At the HSE06+D3(BJ) level, an O vacancy near the interface of a-SiO₂ on ML MoS₂ (2-coordinated site (all Si) in amorphous SiO₂, 6.5 Å away from interface 2) (remark: one site in one model; shallow levels aren't counted) shows a charge state stable throughout the bandgap of single-layer MoS₂ of 0.00 e.